Formula & Case & Functional & Remark & Harmonic vibrational wavenumber ν̃ [cm⁻¹] \\
\hline
α-cristobalite SiO2(101) with 4.9 single silanols per nm² & band of the rock of CH3 bonded to N (mixed with the N-C stretch of CH3 bonded to N; antisymmetric deformation of CH3 bonded to N; the highest in wavenumber of 3 such; one mode per cell) at the reacting site after the step O-Hf(C5H5)(NMe2)2* → O-HfH(C5H5)(NMe2)* + MeN=CH2 (earlier: HfCp(NMe2)3 binds at O-H and loses NMe2 as HNMe2), 1.6 nm² cell & PBEsol & such values missed their lab check in r2SCAN+rVV10; the product may have lower forms & 1251 \\